Computed values

formula, theory, bulk modulus [GPa]
blue gold (AuIn2), HSE06+D3, 84